DFT results

| Compound | Space group | Functional | Net magnetic moment [μB per atom] |
|---|---|---|---|
| monoclinic Pu2MnN2Te2 | C2/m | DFT-r2SCAN | 1.86 |
| La2Fe7 | R-3m | DFT-r2SCAN | 1.82 |